First-principles data

- LaCuOS (P4/nmm, tetragonal): GGA-PBEsol static ε$_{r}$ 21.0
- YTa$_{7}$O$_{19}$ (P$\bar{6}$c2, hexagonal), (0001) in-plane biaxial strain of +1.5%, no out-of-plane cell relaxation: r²SCAN static ε$_{r}$ 47.9
- LiNbOsSn (F$\bar{4}$3m, cubic): GGA-PBEsol static ε$_{r}$ 44.7
- Rb3AsS4 (I-43m): r2SCAN+D3(BJ)-ATM static ε$_{r}$ 7.3
- SiO2 (Ia-3d), +1.5% biaxial strain in the (111) plane, other dimensions held: GGA-PBEsol static ε$_{r}$ 3.6 [experiment: unstrained SiO2 (amorphous): static permittivity = 3.9 (298 K)]
- GaBN$_{2}$ (P3m1, trigonal), (0001) in-plane biaxial strain of -2%: GGA-PBEsol static ε$_{r}$ 9.8
- Ga$_{2}$O$_{3}$ (Pbca, orthorhombic): r²SCAN static ε$_{r}$ 14.9 [experiment: Ga2O3 (β, C2/m): static permittivity = 10.2 (297 K, at 5 to 500 kHz)]
- wurtzite GeC (P63mc), -0.75% biaxial strain in the (0001) plane: GGA-PBEsol static ε$_{r}$ 10.9